According to DFT-r2SCAN, vanadium substituting for aluminum in Al1 As8 Ga7 (F-43m) (an ordered alloy) has a d_min(V–As), q = 0 of 2.46 Å, a vanadium displacement from the lattice site in the 0 charge state of 0.04 Å, a d_min(V–As), q = -1 of 2.47 Å and a vanadium displacement from the lattice site in the -1 charge state of 0.10 Å.